Simulation summary

formula & symmetry & method & formation energy from the elements [eV atom⁻¹] \\
\hline
SrSn2O3 & Pcca & r2SCAN+rVV10 & -2.00 \\
monoclinic MoW$_{2}$Ta$_{6}$ & C2/m & r2SCAN & -0.07 \\
tetragonal SnInCsI$_{4}$ & I4mm & r2SCAN+rVV10 & -0.81 \\
Sr2AuIn & P21/m & r2SCAN & -0.62 \\
monoclinic CuNa$_{2}$Br$_{4}$ & C2/m & r2SCAN+U+rVV10 & -1.18 \\
Tl4Ta2Se11 & P-1 & r2SCAN+rVV10 & -0.56 \\
MgZn3Al & P21/m & r2SCAN & -0.03 \\
triclinic BaI$_{4}$ & P$\bar{1}$ & r2SCAN+rVV10 & -1.23 \\
trigonal HgBaLiF$_{6}$ & P312 & r2SCAN & -2.60 \\
trigonal CeNiP$_{2}$O$_{8}$ & P$\bar{3}$m1 & r2SCAN+U & -2.61 \\
tetragonal Al$_{5}$CoFe$_{4}$ & P4/mmm & r2SCAN & -0.29 \\
tetragonal Ga$_{3}$PtLa & I$\bar{4}$m2 & r2SCAN & -0.83 \\